According to r²SCAN+rVV10, monoclinic CeYBr3 in C2/m, no. 12 has a valence-band separation Ev1 − Ev2 within the VBM spin channel of 0.00 eV.
At the r²SCAN+rVV10 level, monoclinic SnNbI6 in C2/m, no. 12 shows a valence-band separation Ev1 − Ev2 within the VBM spin channel of 0.00 eV.
According to r²SCAN, tetragonal NaLi2USe4 in I4/mmm, no. 139 has a valence-band separation Ev1 − Ev2 within the VBM spin channel of 0.00 eV.
At the r²SCAN+U+rVV10 level, tetragonal K3MnCl5 in I4/mcm, no. 140 shows a valence-band separation Ev1 − Ev2 within the VBM spin channel of 0.00 eV.
According to r²SCAN, cubic LiBa4Np3O12 in Im-3m, no. 229 has a valence-band separation Ev1 − Ev2 within the VBM spin channel of 0.00 eV.
At the r²SCAN+rVV10 level, tetragonal Fr2NbAt6 in I4/mmm, no. 139 shows a valence-band separation Ev1 − Ev2 within the VBM spin channel of 0.52 eV.
According to r²SCAN+U, Fr2K4Fe2O5 in C2/m has a valence-band separation Ev1 − Ev2 within the VBM spin channel of 0.00 eV.
According to r²SCAN, SrFeOSe in Cmc21 has a valence-band separation Ev1 − Ev2 within the VBM spin channel of 0.81 eV.
At the r²SCAN level, Np2O2Te in I4/mmm shows a valence-band separation Ev1 − Ev2 within the VBM spin channel of 0.00 eV.
At the r²SCAN level, tetragonal CaLa2Cu2O7 in I4/mmm, no. 139 shows a valence-band separation Ev1 − Ev2 within the VBM spin channel of 0.00 eV.
According to r²SCAN, CuSe2O5 in P21/c has a valence-band separation Ev1 − Ev2 within the VBM spin channel of 0.01 eV.
According to r²SCAN+U, Tl2CuCo3F12 in P1 has a valence-band separation Ev1 − Ev2 within the VBM spin channel of 0.11 eV.
According to r²SCAN+U, YCrUO6 in P-31c has a valence-band separation Ev1 − Ev2 within the VBM spin channel of 0.00 eV.
According to r²SCAN+U, orthorhombic ZnFeAlO4 in Imma, no. 74 has a valence-band separation Ev1 − Ev2 within the VBM spin channel of 0.11 eV.
At the r²SCAN+U level, cubic Ca3Cr2Si3O12 in Ia-3d, no. 230 shows a valence-band separation Ev1 − Ev2 within the VBM spin channel of 0.00 eV.
According to r²SCAN+U+rVV10, CsZnMnCl5 in C2/c has a valence-band separation Ev1 − Ev2 within the VBM spin channel of 0.00 eV.
According to r²SCAN, rhombohedral Na3Y3MnS8 in R-3m, no. 166 has a valence-band separation Ev1 − Ev2 within the VBM spin channel of 0.00 eV.
According to r²SCAN+U, triclinic Cs2Li2CoO4 in P-1, no. 2 has a valence-band separation Ev1 − Ev2 within the VBM spin channel of 0.04 eV.
According to r²SCAN+U+rVV10, rhombohedral VI2 in R-3m, no. 166 has a valence-band separation Ev1 − Ev2 within the VBM spin channel of 0.01 eV.
According to r²SCAN, monoclinic MnCr2S4 in C2/m, no. 12 has a valence-band separation Ev1 − Ev2 within the VBM spin channel of 0.27 eV.
At the r²SCAN+U+rVV10 level, monoclinic Na2Ag2NiCl6 in C2/m, no. 12 shows a valence-band separation Ev1 − Ev2 within the VBM spin channel of 0.00 eV.
At the r²SCAN+U level, tetragonal BaCo2V2O8 in I41/acd, no. 142 shows a valence-band separation Ev1 − Ev2 within the VBM spin channel of 0.00 eV.
According to r²SCAN, monoclinic CsPuF3 in C2/m, no. 12 has a valence-band separation Ev1 − Ev2 within the VBM spin channel of 0.22 eV.
At the r²SCAN level, hexagonal Y3CoAlS7 in P63, no. 173 shows a valence-band separation Ev1 − Ev2 within the VBM spin channel of 0.01 eV.